First-principles data

Formula & Symmetry & System & Functional & Remark & Surface energy per unit area [J/m2] \\
\hline
PdAuAgIn & I-4m2 & (100) surface, 10.4 Å film & PBEsol & - & 1.17 \\
In2CrTeO8 (010) surface & Cmmm & thickness t = 6.9 Å & r2SCAN+rVV10 & doubtful: it includes the strain energy of another functional's geometry & 0.80 \\
SrAl2 (11-20) surface & P6/mmm & thickness t = 9.3 Å & PBEsol & doubtful: the reference from which the result counts may be unsound & 1.08 \\
Ni5Zn2As (100) surface & I4/mmm & thickness t = 9.0 Å & r2SCAN+rVV10 & - & 2.10 \\
LiScSi2O6 (001) surface & C2/c & thickness t = 10.1 Å & PBEsol & - & 1.29 \\
Nb4VSn2 (10-11) surface & R-3m & thickness t = 8.0 Å & r2SCAN & - & 2.19 \\
MgAcReO6 (11-20) surface & P312 & thickness t = 5.2 Å & PBEsol & - & 0.75 \\
CsHg2GaTe4 & I222 & (001) surface, 18.9 Å film & PBEsol+D3(BJ) & doubtful: it includes the strain energy of another functional's geometry & 0.26 \\
RbGeF2Cl (010) surface & P2_1/m & thickness t = 12.0 Å & PBEsol & - & 0.14 \\
Y3Cu4Si2 (001) surface & C2/m & thickness t = 7.7 Å & LDA & - & 1.41 \\
KIO2F2 & Pca21 & (100) surface, 8.3 Å film & vdW-DF & doubtful: it includes the strain energy of another functional's geometry & 0.42 \\
IrCo (10-11) surface & P-3m1 & thickness t = 8.8 Å & PBEsol & - & 3.10 \\
Sc2Pd2Sn & R-3m & (0001) surface, 4.9 Å film & r2SCAN+SOC & - & 1.32 \\
AsTe2 (0001) surface & P-3m1 & thickness t = 10.9 Å & r2SCAN & - & 0.27 \\
Ba2RhNi2 & R-3m & (11-20) surface, 4.2 Å film & SevenNet-0 (machine-learned potential) & - & 0.69 \\
CoPSe & Pca21 & (010) surface, 11.1 Å film & TM & doubtful: it includes the strain energy of another functional's geometry & 1.05 \\